Computed values

r2SCAN run on Co₂NiSe₄ (space group #227) finished: theoretical density = 6.903 g/cm³, mean distance to the closest neighbouring atom = 2.305 angstrom, cell parameter a = 9.822 angstrom, Se-site bond length averaged over the 4 nearest neighbours = 2.348 angstrom
PBEsol run on TlAu₂Y (space group #225), pressure: 1.5 GPa finished: DOS within ~0.2 eV of E_F = 0.416 states/eV per atom, mean Fermi velocity ⟨v_F⟩ = 8.869 10⁵ m/s
r2SCAN run on ordered Sc₀.₅In₀.₅N (space group #166), +3% strain applied along the [0001] axis (remark: without LO-TO splitting) finished: top zone-centre optical mode = 586 cm⁻¹
PBEsol run on MoTe2, sheet finished: EA = 3.7 eV
r2SCAN run on BiSbSeTe2, sheet, +4.5% uniaxial strain in its plane, at right angles to a shortest lattice vector, other dimensions held finished: calculated electronic band gap = 0.6 eV
mBJ run on ScGaLu₂O₆ (space group #187), +4.5% strain applied along the [11̄00] axis finished: calculated electronic band gap = 4.3 eV
PBE run on AlGaBaTe₄ (space group #23) finished: atomic volume = 36 Å³ per atom
MACE-MPA-0 (machine-learned potential) run on GeTiO₄ (space group #109) finished: atomic volume = 10 Å³ per atom
PBEsol run on SnPb₃S₄ (space group #123), (110) biaxial strain, ε = +2.4% (remark: doubtful: the k-mesh, or the interpolation on it, may be too coarse) finished: mean distance to the closest neighbouring atom = 2.916 angstrom, d_min(Pb–first shell) = 2.915 angstrom, longest Pb bond length in the first coordination shell = 3.072 angstrom
PBEsol run on L12 Ni3Mn (space group Pm-3m) finished: lowest Γ-point phonon frequency excluding acoustic modes (imaginary reported as negative) = 220.8 cm⁻¹
PBE run on WZrS₂ (space group #25), -1% strain applied along the [010] axis (remark: doubtful) finished: E_strain = 1.291 meV atom⁻¹
LDA run on In2GaN3 (space group P-3m1), +1.5% biaxial strain in the (10-10) plane finished: atomic volume = 11 Å³ per atom